- bare Cu(100), surface Cu atom (bonded to 8 Cu, and to C of the adsorbate; 0.1 Å above the adsorbate-free surface's top heavy atom; one of 2 alike) beside the adsorbed product of the step ZnEt2 → ZnEt* + Et*, coverage 0.99 per nm²: RPBE ΔSCF on r2SCAN+rVV10 geometries (remark: its lab check passed, but had no case like this; the product may have lower forms) core-level Cu 2p3/2 binding energy (from the Fermi level, calibrated to one measured line) 932.55 eV, core-level Cu 2p3/2 binding-energy shift (relative to the substrate's own line) -0.27 eV